DFT results

Within r2SCAN+rVV10, amorphous C35B30N19Si16 at 2.620 g/cm³ (remark: a learned potential made the glass) is found to have a pressure of -0.5 GPa.
Within r2SCAN+rVV10, BN:H glass (46 at.% B, 46 at.% N and 8 at.% H, 2.595 g/cc) (remark: a learned potential made the glass) is found to have a pressure of 2.3 GPa.
silicon-carbon-nitrogen-oxygen glass (26 at.% Si, 53 at.% C, 14 at.% N and 7 at.% O, 2.955 g/cc) was studied in r2SCAN+rVV10 (remark: a learned potential made the glass), where its pressure equals 8.6 GPa.
SiB5.6C13.4 glass (2.778 g/cc) was studied in r2SCAN+rVV10 (remark: a learned potential made the glass), where its pressure equals 7.8 GPa.
Within r2SCAN+rVV10, amorphous B27N27H24Si22 at 2.616 g/cm³ (remark: a learned potential made the glass; the glass is under strong stress) is found to have a pressure of 10.6 GPa.
Within r2SCAN+rVV10, Si:H glass (74 at.% Si and 26 at.% H, 1.986 g/cc) (remark: a learned potential made the glass) is found to have a pressure of 0.7 GPa.
SiBC:H glass (37 at.% Si, 18 at.% B, 5 at.% C and 40 at.% H, 1.777 g/cc) was studied in r2SCAN+rVV10 (remark: a learned potential made the glass; the alloy has partly unmixed), where its pressure equals 0.7 GPa.
amorphous Si49C23N19H9 at 2.643 g/cm³ was studied in r2SCAN+rVV10 (remark: a learned potential made the glass), where its pressure equals -5.5 GPa.
Within r2SCAN+rVV10, C:H glass (67 at.% C and 33 at.% H, 2.654 g/cc) (remark: a learned potential made the glass; the glass is under strong stress) is found to have a pressure of 22.7 GPa.
BN:H glass (74 at.% B, 8 at.% N and 18 at.% H, 2.446 g/cc) was studied in r2SCAN+rVV10 (remark: a learned potential made the glass; the glass is under strong stress), where its pressure equals 14.3 GPa.
Within r2SCAN+rVV10, BCN:H glass (27 at.% B, 23 at.% C, 19 at.% N and 31 at.% H, 2.721 g/cc) (remark: a learned potential made the glass; the glass is under strong stress) is found to have a pressure of 32.7 GPa.
Within r2SCAN+rVV10, SiB0.833C1.583N0.75 glass (3.048 g/cc) (remark: a learned potential made the glass) is found to have a pressure of 7.7 GPa.
Within r2SCAN+rVV10, amorphous Si55N22H17O6 at 2.617 g/cm³ (remark: a learned potential made the glass) is found to have a pressure of 5.7 GPa.
Within r2SCAN+rVV10, SiC:H glass (14 at.% Si, 65 at.% C and 21 at.% H, 1.864 g/cc) (remark: a learned potential made the glass) is found to have a pressure of -0.7 GPa.
Within r2SCAN+rVV10, SiC1.381 glass (2.582 g/cc) (remark: a learned potential made the glass) is found to have a pressure of -8.3 GPa.
BCN:H glass (37 at.% B, 27 at.% C, 31 at.% N and 5 at.% H, 2.925 g/cc) was studied in r2SCAN+rVV10 (remark: a learned potential made the glass; the glass is under strong stress), where its pressure equals 11.7 GPa.